Computed values

Calculations on Cu2SiSe3 [Cmc21] with r2SCAN yield an electron Fröhlich coupling constant of 0.119, a binding energy of the electron polaron of 4.3 meV, a conduction-band polaron mass of 0.14 m₀, a Fröhlich electron-phonon coupling parameter for holes of 0.272, a hole polaron binding energy of 9.8 meV and a m* (hole polaron) of 0.76 m₀.